First-principles data

RPBE on r²SCAN geometries gives an Ge atom occupying an Zr site in amorphous Zr41Si11N48 (mean across local environments, one per site) (remark: not checked against measurements; a learned potential made the glass; other atoms move most in some hops; sites were chosen for an easy hop of the host's atom) a hopping barrier to a neighbouring vacant Zr site of 1.03 eV.